DFT results

Fe3Ge in Pm-3m, -1% uniaxial strain along [111] by DFT-r2SCAN => net moment 1.96 μB/atom; vs expt.: unstrained Fe3Ge (cubic L1_2 (ε1), Pm-3m): saturation moment per atom = 1.65 μB (0 K)
D019 WCo3 in P63/mmc by DFT-PBEsol => net moment 0.19 μB/atom
rhombohedral LaFeO3 in R-3c by vdW-DF-cx => net moment 0.58 μB/atom; vs expt.: LaFeO3 (orthorhombic perovskite, Pnma): saturation moment per atom = 0.0088 μB (single crystal, in a saturating field, weak ferromagnetic moment of canted antiferromagnet, bulk)
Ni2 Pt7 in P-31m, under 5 GPa by BEEF-vdW => net moment 0.41 μB/atom